Calculated properties

The etch step (*Si)3Si• + COF2(g) → (*Si)3SiF + COF(g) (the dangling bond taking F from COF2) on Si(111), with one F on each top Si atom (1.15 nm² cell) was studied in HSE06-D3(BJ)//r²SCAN+rVV10 with a ωB97M-V cluster correction (remark: not checked against measurements), where its ΔE_ads before reaction (negative if bound) equals -0.24 eV, its reaction energy from the separated reactants to the separated products equals -0.42 eV, its energy of the adsorbed product state with respect to the separated reactants equals -0.53 eV and its desorption energy of the gaseous reaction product equals 0.12 eV. The ligand transfer O* + Hhfac → O-H* + hfac*, which hands hfac to a top Si atom (originally bonded to 4 O) on a-SiO2 carrying 1.4 free OH nm⁻² (simulation cell with a 1.45 nm² cross-section parallel to the surface) was studied in HSE06-D3(BJ)//r²SCAN+rVV10 (remark: not checked against measurements; one patch of a glass that a learned potential made; the site is in a strained three-membered ring; the surface is metastable, as it has a lower form), where its ΔE_ads before reaction (negative if bound) equals -0.91 eV.